Calculated properties

r2SCAN+rVV10 run on polar Pca2₁ phase of Hf₀.₅Zr₀.₅O₂ with 6.25 cat.% Ge, (001) film, +1% biaxial strain, Hf₁₅Zr₁₅Ge₂O₆₄ SQS cell, homogeneous polarization switching via the tetragonal phase (remark: this method missed its lab check; the tetragonal structure is distorted; real films switch at far lower fields) finished: intrinsic coercive field from the path's steepest slope (forward) = 8.8 MV/cm, intrinsic coercive field from the path's steepest slope (backward) = 9.1 MV/cm